Hf5BN4 (No. 87) (anion: N) was studied in r2SCAN, where its reaction energy for hydrolysis to NH3 equals -2.48 eV per H₂O.